DFT results

Formula & Case & Method & Remark & Result \\
\hline
aqueous cleavage of the Si-O bond of Si(CH2NH2)(OH)2-OSiH3 (a cluster model of a low-k film or a silane's monolayer) by water (helped by H3PO4) & extra explicit waters: 3, etchant: 1 M, mechanism: associative & PBE0-D3(BJ)/SMD//B3LYP-D4 & this method missed its lab check & Gibbs free energy barrier at 25 °C (largest rise from the reactants or any preceding minimum) 57.3 kJ/mol; log10 k (Eyring, per bond, k in s⁻¹, 25 °C, 1 M etchant) 2.8 \\
Pca2₁ Hf$_{0.5}$Zr$_{0.5}$O$_2$ with 6.25% Gd on cation sites, compensated by vacancies on 1.56% of O sites & lattice-matched to the polar phase's (001) plane under -2% biaxial strain, own minimum-energy orientation, cation disorder from a single Hf$_{15}$Zr$_{15}$Gd$_2$O$_{63}$ SQS & r2SCAN+rVV10 & - & cell volume divided by the number of cation sites 33.85 Å^3; average in-plane normal stress, (σ$_1$ + σ$_2$)/2, tension positive -1.0 GPa \\
EtOH adsorbed on amorphous Al2O3 with 7.2 F per nm² & molecular adsorbate, areal density 0.90 nm⁻² & HSE06-D3//r2SCAN+rVV10 & not checked against measurements; one small patch, and a learned potential made the glass; the surface is metastable, as it has a lower form & adsorption energy, defined as E(adsorbate/surface) − E(surface) − E(free adsorbate) -1.63 eV \\
amorphous oxide with a metal composition of In:Ga:Zn = 4:2:3 & O atom (neighbours Ga at 1.81 Å (which has 4 O), Zn at 1.92 Å (4 O), In at 2.23 Å (5 O); 3.45 Å from the defect) at an O vacancy (charge 0; the missing O was bonded to 2 In and 2 Zn; nearest metals In at 1.7 Å, In at 2.2 Å, Zn at 2.2 Å, Zn at 2.6 Å and In at 3.4 Å) & r2SCAN & not checked against measurements; a learned potential made the glass; with the core hole its sign may differ & O 1s binding energy shift without final-state effects, relative to the O average in the defect-free film -0.24 eV; initial-state O 1s core-level binding energy shift relative to the same atom in the defect-free structure -0.66 eV \\
N_O in an amorphous-HfO$_2$ stack with Ti$_3$AlC(001) electrodes on both sides & mixed Al/Hf site (1 Al, 2 Hf), 1.6 Å from the electrode's outermost plane at interface 1, 7.2×10¹³ cm⁻² & HSE06 & one site in one model; run without spin; not checked against measurements & E$_{form}$ (E$_F$ = electrode Fermi level, μ referenced to molecular N$_2$ and O$_2$) 2.87 eV \\
parallel heterobilayer of CdBr$_2$ on InSe with AbbA BcA stacking & atomic planes listed from the bottom, A/B/C for anions, layers strained to share one in-plane unit cell & rev-vdW-DF2 with spin-orbit coupling & not checked against measurements & theoretical band gap 1.4 eV \\
an interstitial N2 molecule in amorphous Ga2O3 & charge 0, as an N2 molecule, with N bonded to no metal, and N bonded to no metal & r2SCAN & a learned potential made the glass & internuclear separation of the bonded N–N pair 1.093 Å; highest harmonic frequency from a partial Hessian of the defect atoms only 2401 cm^-1; mean Bader charge on those nitrogen atoms -0.04 e \\
the gas-phase reaction Ru(dmbd)(CO)2 + SiH3NHSiH3 → RuH(N(SiH3)2)(dmbd)(CO)2 & second reactant: a molecular model of an imide bridge; surface modeled: silicon nitride; dmbd: 2,3-dimethylbutadiene & r2SCAN-D4//ωB97X-D3(BJ) & not checked against measurements & activation enthalpy at 298 K relative to the separated reactants on the singlet surface 51.2 kJ/mol \\